Calculated properties

Q: What does PBE give for Ta$_{5}$NbC$_{6}$ (P-6) (at 1.5 GPa)?
A: The (V − V$_{0}$)/V$_{0}$ is -0.608 %.

Q: What does r2SCAN give for Mg$_{2}$CdZnO$_{4}$ (P3m1) (at 6 GPa)?
A: The ⟨ε$_{∞}$⟩ is 3.671.